Calculated properties

Task: estimate the r2SCAN+rVV10 with HSE06 band edges result for F-43m GaAs(110) on I-42d AgGaS2(101).
Answer: valence offset (film less substrate) 0.913 eV and conduction offset (film less substrate) -0.0518 eV

Q: What does r2SCAN meta-GGA give for FeSi-type TcSi?
A: The energy of formation is -0.5 eV per atom.

Q: What does r2SCAN+rVV10 give for cubic cobalt disilicide (111) on top of trigonal Li2CeN2(0001)?
A: The shortest distance across is 1.87 Å and the interface dipole is 3.58 eV.

Task: estimate the r2SCAN+rVV10 result for rhombohedral Sb2TeSe2(0001) on top of trigonal magnesium iodide (0001).
Answer: work of separation 0.237 J/m², shortest distance across 4.15 Å and interface dipole 0.0366 eV

Q: What does HSE06 with r2SCAN's spin-orbit shift give for indium oxychloride/bismuth selenide bilayer?
A: The calculated lower sheet's gap is 0.915 eV and the calculated upper sheet's gap is 4.25 eV.

Task: estimate the r2SCAN+rVV10 result for orthorhombic barium zinc fluoride (010) on top of monoclinic scandium tantalate (110).
Answer: work of separation 0.720 J/m², shortest distance across 2.07 Å and interface dipole -0.761 eV

Q: What does r2SCAN+rVV10 give for rock-salt niobium nitride (100) on top of cubic calcium(100)?
A: The work of separation is 1.27 J/m², the shortest distance across is 2.39 Å and the contact potential is 0.411 eV.

Q: What does HSE06 + spin-orbit coupling give for the Al0.625Ga0.375As–GaAs0.625P0.0625Sb0.3125 heterointerface on AlAs(001)?
A: The electron barrier from the first layer into the second is -0.198 eV, the hole barrier from the first layer into the second is -0.773 eV, the calculated first layer's gap is 1.96 eV and the calculated second layer's gap is 0.990 eV.

Q: What does HSE06 with r2SCAN's spin-orbit shift give for tin disulfide/zirconium nitride chloride bilayer?
A: The calculated lower sheet's gap is 2.88 eV and the calculated upper sheet's gap is 2.46 eV.

Task: estimate the r2SCAN with HSE06 band edges result for the a-ZrO2–HfLa interface (remark: a learned potential made the glass; doubtful).
Answer: hole barrier 4.33 eV

Q: What does r2SCAN meta-GGA give for PrCuAl3 intermetallic [I4mm] (remark: 4f moments left out)?
A: The net moment is 0.0 μB per atom.

Q: What does r2SCAN meta-GGA give for cobalt disilicide on In2AsP(110)?
A: The interface energy is 1.38 J/m².

Task: estimate the r2SCAN+rVV10 with HSE06 band edges result for a film of cubic barium fluoride (111) on cubic silicon(111), coincidence cell 3.
Answer: valence offset (film less substrate) -5.11 eV and conduction offset (film less substrate) 2.60 eV

Q: What does HSE06 with r2SCAN's spin-orbit shift give for WTeS/tin diselenide bilayer?
A: The calculated lower sheet's gap is 1.45 eV and the calculated upper sheet's gap is 1.65 eV.

Q: What does r2SCAN meta-GGA give for B20 nickel monosilicide [P213]?
A: The density is 6.48 g/cm³, the energy above competing phases is 108 meV/atom, the cohesive energy is 5.03 eV/atom and the states at Fermi level is 0.30 per eV per atom.
In the lab, NiSi (Pnma) shows a density of 5.93 g/cm³.

Task: estimate the r2SCAN+rVV10 result for C11b TaNi2(112) on top of cubic calcium telluride (100) (remark: this method failed a lab check: work of separation).
Answer: work of separation 1.98 J/m²